Computed values

Task: estimate the GGA-PBEsol result for the scandium zinc indium oxide ScZnInO4 (R3m, no. 160) (+1% (0001) biaxial strain).
Answer: lattice strain perpendicular to the (0001) planes -0.870 %

Task: estimate the GGA-PBE result for MgBeSe2 (P63mc).
Answer: min. optical phonon freq. at Γ (imag. as negative) 40.25 1/cm and mean electronic dielectric constant ε_∞ 5.401